Calculated properties

VCrPt6 in P4/mmm, -0.75% (001) biaxial strain by DFT (r2SCAN) → near-Fermi-level density of states (DOS, window half-width ≈ 0.2 eV) 0.919 states/eV per atom, DOS spin polarization near E_F 44.94 %, max. atomic spin moment m_s 3.345 μB, strain energy 1.844 meV/atom, average in-plane stress (σ_xx + σ_yy)/2 (tensile > 0) -2.863 GPa
YNi2Ge2 in P4/nmm by DFT (PBEsol) → near-Fermi-level density of states (DOS, window half-width ≈ 0.2 eV) 0.571 states/eV per atom
MoCr3Al2C2 in P3m1, +1% (10-10) biaxial strain by DFT (r2SCAN) → near-Fermi-level density of states (DOS, window half-width ≈ 0.2 eV) 0.702 states/eV per atom, strain energy 3.155 meV/atom, average in-plane stress (σ_xx + σ_yy)/2 (tensile > 0) 4.269 GPa
Sr3CaO in Pm-3m by DFT (r2SCAN) → near-Fermi-level density of states (DOS, window half-width ≈ 0.2 eV) 0.508 states/eV per atom, shear modulus (VRH average) 11.84 GPa, aggregate Young's modulus Y (VRH) 31.00 GPa, elastic stiffness coefficient c11 30.88 GPa, elastic stiffness coefficient c12 25.19 GPa, elastic stiffness coefficient c44 27.30 GPa
iron disilicide in P6/mmm by DFT (PBEsol) → near-Fermi-level density of states (DOS, window half-width ≈ 0.2 eV) 0.588 states/eV per atom, average Fermi velocity 4.909 10⁵ m/s, DOS spin polarization near E_F -20.96 %, max. atomic spin moment m_s 2.269 μB, energy per atom referenced to the Cmce structure 750.0 meV/atom
Nb2Ru3Co in R-3m, on the lattice of Nb2Fe3Co by DFT (r2SCAN) → near-Fermi-level density of states (DOS, window half-width ≈ 0.2 eV) 1.053 states/eV per atom
MgTiCdGa in Pmmm by DFT (PBEsol) → near-Fermi-level density of states (DOS, window half-width ≈ 0.2 eV) 0.479 states/eV per atom, average Fermi velocity 4.208 10⁵ m/s, shear modulus (VRH average) 52.48 GPa, aggregate Young's modulus Y (VRH) 131.2 GPa, Voigt-Reuss-Hill Poisson ratio ν_VRH 0.250, longitudinal wave velocity of the polycrystalline aggregate 5.096 km/s
AlB2-type yttrium disilicide, -1% uniaxial deformation along [0001] by TPSS → near-Fermi-level density of states (DOS, window half-width ≈ 0.2 eV) 0.569 states/eV per atom, average Fermi velocity 7.175 10⁵ m/s